[r2SCAN] SrGdAgS3 [C2/m]: hole mass (along b) = 0.35 m_e, hole mass (along c) = 0.69 m_e, hole mass (normal to the bc plane) = 47 m_e
[r2SCAN+rVV10] K2BrCl [R-3m]: hole mass (in the ab plane) = 2.9 m_e, hole mass (along c) = 19 m_e